At the DFT (PBEsol) level, ordered AlP0.2As0.8 (space group R3m, rhombohedral) shows a hole mass (harmonic mean over directions) of 0.264 m_e.
At the DFT (PBE) level, Ba2AlTaO6 (space group Fm-3m, cubic) shows a hole mass (harmonic mean over directions) of 1.146 m_e, a shear modulus (Hill average) of 100.4 GPa, a Young's modulus (Hill average) of 249.4 GPa, a Poisson's ratio (Hill average) of 0.241 and a longitudinal speed of sound in a polycrystal of 6.315 km/s.
At the DFT (PBE) level, HfSi3C4 (space group P3m1, trigonal) (at 1.5 GPa) shows a hole mass (harmonic mean over directions) of 0.401 m_e.
At the SCAN level, ferroelectric LiNbO3 (space group R3c) (+1.5% biaxial strain in the (0001) plane) shows a hole mass (harmonic mean over directions) of 2.109 m_e.
At the GLLB-SC level, HfSi7C8 (space group P3m1, trigonal) shows a hole mass (harmonic mean over directions) of 0.832 m_e.
According to DFT (PBEsol), Sc2AlN3 (space group R3, rhombohedral) (on the lattice of Ga2AlN3) has a hole mass (harmonic mean over directions) of 1.891 m_e.
According to PBE+D3, Bi4PO4Br (space group C2/m, monoclinic) (remark: doubtful: the gap is so narrow that the bands may be inverted) has a hole mass (harmonic mean over directions) of 0.344 m_e.
According to PBE+D3(BJ), ordered In0.5Ga0.5S (space group P6_3mc, hexagonal) (+3% biaxial strain in the (0001) plane) has a hole mass (harmonic mean over directions) of 0.204 m_e, an energy relative to the unstrained cell of 12.78 meV/atom and a mean in-plane stress, positive in tension of 2.807 GPa.
According to DFT (r2SCAN), InZnSiN3 (space group Cc) (+2.4% biaxial strain in the (001) plane, other dimensions held) (remark: doubtful) has a hole mass (harmonic mean over directions) of 0.823 m_e.
According to DFT (r2SCAN), α-MgSO4 (-1% biaxial strain in the (001) plane) (remark: doubtful) has a hole mass (harmonic mean over directions) of 2.047 m_e.
According to PBE+D3(BJ), ordered InTe0.5Se0.5 (space group R3m, rhombohedral) (-4.5% biaxial strain in the (0001) plane, other dimensions held) has a hole mass (harmonic mean over directions) of 0.306 m_e, an energy relative to the unstrained cell of 34.49 meV/atom and a mean in-plane stress, positive in tension of -4.189 GPa.
According to SCAN, In2Ga3AlN6 (space group Cm) has a hole mass (harmonic mean over directions) of 0.468 m_e.